BGaNP (P$\bar{6}$m2), +2.4% uniaxial deformation along [11$\bar{2}$0], cell otherwise fixed / HSE06@PBE / computed bandgap energy: 0.6 eV
Al$_2$SSe (R3m), constrained to the Ga$_2$SeS lattice / r2SCANh / computed bandgap energy: 1.9 eV